First-principles data

PBEsol ΔSCF on HSE06 geometries run on amorphous InGaZnO4 capped with amorphous Al2O3, added S atom (bonded to 1 O at 1.64 Å and 2 Al at 2.35 to 2.45 Å; 5.6 Å into the amorphous Al2O3 from the interface) at an O vacancy with added S (charge +2; 5.6 Å into the amorphous Al2O3 from the interface) in a stack (remark: atoms' shifts narrowly missed their lab check; one small model of the interface; includes a wider rearrangement of the stack; a final state kept from drawing electrons into an empty level) finished: core-level S 2p3/2 binding energy (on a scale that puts the mean O 1s line of the amorphous Al2O3 at 531 eV, calibrated to one measured line of each element) = 164.26 eV